First-principles data

| Formula | System | Functional | Remark | Mean effective coordination number of Zn | Mean bond length of Zn [Å] | Mean Bader charge of Zn [e] | Shortest distance from Zn to O vacancy [Å] | Mean change in the bond vectors far from the dopants [Å] |
|---|---|---|---|---|---|---|---|---|
| unsupported 6-cation-layer Hf0.5Zr0.5O2 (101) slab cleaved from the tetragonal P42/nmc phase | indexing cell 3.6 × 3.6 × 5.2 Å, Hf–Zr alternating-plane order, bare faces, 1 Zn-for-Hf and 1 O vacancy per 45 Å² cell, dopants in the second cation layer from the surface | r2SCAN+rVV10 | not checked against measurements; the doped film is only metastable | 5.7 | 2.150 | 1.40 | 4.21 | 0.01 |